Cs<sub>2</sub>SiSe<sub>3</sub> (C2/m) | r2SCAN's bands fitted to HSE06's (with spin-orbit coupling) | E<sub>CBM</sub> − E<sub>VBM</sub> of the bands used (HSE06+SOC) 3.15 eV
ZnInAsS (R3m) | r2SCAN's bands fitted to HSE06's (with spin-orbit coupling) | E<sub>CBM</sub> − E<sub>VBM</sub> of the bands used (HSE06+SOC) 0.83 eV
CdAlBiTe (R3m) | r2SCAN's bands fitted to HSE06's (with spin-orbit coupling) | E<sub>CBM</sub> − E<sub>VBM</sub> of the bands used (HSE06+SOC) 0.32 eV
WTeSe (P-3m1) | r2SCAN's bands fitted to HSE06's (with spin-orbit coupling) | E<sub>CBM</sub> − E<sub>VBM</sub> of the bands used (HSE06+SOC) 1.09 eV